According to HSE06 on r2SCAN geometries, a Zn atom (neighbours O at 1.92, 1.97 and 1.98 Å; H at 1.68 Å; nearest metal Ga at 3.04 Å; 1.68 Å from the defect) at interstitial H (charge -1; as H on metal; nearest metals Zn at 1.7 Å, In at 2.0 Å, In at 2.6 Å, Zn at 3.0 Å and Ga at 3.1 Å) in amorphous multicomponent oxide with In, Ga and Zn cations in a mole ratio of 1:2:1 (remark: such values missed their lab check; a learned potential made the glass; usually not the lowest form at this charge) has a ⁶⁷Zn quadrupolar coupling constant C_Q of 17.0 MHz and a η (EFG) of 0.63.

According to r²SCAN, a Zn atom (bonded to 5 O; 3.05 Å from the defect) at interstitial H (charge -1; as H on metal; nearest metals Zn at 1.6 Å, Zn at 1.9 Å, Zn at 2.8 Å, Zn at 3.0 Å and In at 3.1 Å) in amorphous In-Ga-Zn oxide (In:Ga:Zn = 2:1:3) (remark: such values missed their lab check; a learned potential made the glass; the structure isn't a minimum in HSE06; usually not the lowest form at this charge; the sign means little, as η is near 1) has a ⁶⁷Zn quadrupolar coupling constant C_Q of 33.4 MHz and a η (EFG) of 0.91.